Computed values

single-layer α-In$_{2}$Se$_{3}$-structured Ga$_{2}$SSe$_{2}$ with atomic planes Se/Ga/S/Ga/Se from the bottom up, uniform polarization reversal at fixed lattice | LDA (remark: not checked against measurements) | switching barrier: 88.50 meV per 5-atom cell